First-principles data

r2SCAN+rVV10 predicts that the (10-14) surface of ScAl(BO3)2 (R-3) (against: CdTe) has a VBM depth below vacuum (semi-local functional) of 7.89 eV and an electron affinity E_ea calculated with a semilocal XC functional of 2.89 eV.
r2SCAN+rVV10 predicts that the Tl2PbMo2O8(11-20) surface (R-3m) (against: GaAs) (remark: the crystal distorts in a learned potential) has a VBM depth below vacuum (semi-local functional) of 6.74 eV and an electron affinity E_ea calculated with a semilocal XC functional of 3.28 eV.
r2SCAN+rVV10 predicts that the (11-20) surface of ZnGaAsS (R3m) (against: ZnS) has a VBM depth below vacuum (semi-local functional) of 5.30 eV and an electron affinity E_ea calculated with a semilocal XC functional of 3.75 eV.
r2SCAN+rVV10 gives the CdSiAsP(20-1) surface (Cc) a VBM depth below vacuum (semi-local functional) of 5.33 eV and an electron affinity E_ea calculated with a semilocal XC functional of 3.94 eV.
DFT-r2SCAN gives the spinel zinc gallium oxide(100) surface (Fd-3m) a VBM depth below vacuum (semi-local functional) of 6.84 eV and an electron affinity E_ea calculated with a semilocal XC functional of 3.60 eV.
r2SCAN+rVV10 gives the (10-1) surface of Ca3Al2P4 (C2/c) (atoms: as cut) a VBM depth below vacuum (semi-local functional) of 3.75 eV and an electron affinity E_ea calculated with a semilocal XC functional of 2.25 eV.
r2SCAN+rVV10 predicts that the zinc-blende cadmium(II) sulfide(110) surface has a VBM depth below vacuum (semi-local functional) of 6.29 eV and an electron affinity E_ea calculated with a semilocal XC functional of 4.78 eV. Experiment gives CdS (P63mc) an electron affinity of 4.5 eV. Experiment gives CdS (phase not stated) an ionisation energy of 6.7 eV (single crystal, (110) face, 1x1 surface).
DFT-r2SCAN gives the perovskite bismuth indate(100) surface (Pna2_1) (against: GaAs) a VBM depth below vacuum (semi-local functional) of 6.40 eV and an electron affinity E_ea calculated with a semilocal XC functional of 2.93 eV.
r2SCAN+rVV10 gives the CoSbSe(100) surface (P2_13) (atoms: as cut) a VBM depth below vacuum (semi-local functional) of 5.47 eV and an electron affinity E_ea calculated with a semilocal XC functional of 4.77 eV.
r2SCAN+rVV10 gives the HfSnTe4(010) surface (Cmc2_1) (against: InP) a VBM depth below vacuum (semi-local functional) of 4.49 eV and an electron affinity E_ea calculated with a semilocal XC functional of 4.14 eV.
DFT-r2SCAN predicts that the SrAlSiN3(100) surface (P2_1) (atoms: as cut) has a VBM depth below vacuum (semi-local functional) of 4.34 eV and an electron affinity E_ea calculated with a semilocal XC functional of 0.44 eV.
r2SCAN+rVV10 predicts that the Ag2HgSnTeSe3(02-3) surface (P1) (remark: a learned potential puts a cut that couldn't be used 0.09 J/m² lower) has a VBM depth below vacuum (semi-local functional) of 5.44 eV and an electron affinity E_ea calculated with a semilocal XC functional of 5.28 eV.
r2SCAN+rVV10 predicts that the (100) surface of BaMg2S3 (C2/m) has a VBM depth below vacuum (semi-local functional) of 4.69 eV and an electron affinity E_ea calculated with a semilocal XC functional of 2.32 eV.
r2SCAN+rVV10 predicts that the pyrochlore lutetium stannate(100) surface (remark: a learned potential puts a cut that couldn't be used 0.27 J/m² lower) has a VBM depth below vacuum (semi-local functional) of 4.45 eV and an electron affinity E_ea calculated with a semilocal XC functional of 1.00 eV.
r2SCAN+rVV10 predicts that the Cs2HgGeTe4(100) surface (I-42m) has a VBM depth below vacuum (semi-local functional) of 5.12 eV and an electron affinity E_ea calculated with a semilocal XC functional of 4.53 eV.
r2SCAN+rVV10 predicts that the AgMgGaTe3(001) surface (C222) has a VBM depth below vacuum (semi-local functional) of 5.41 eV and an electron affinity E_ea calculated with a semilocal XC functional of 4.57 eV.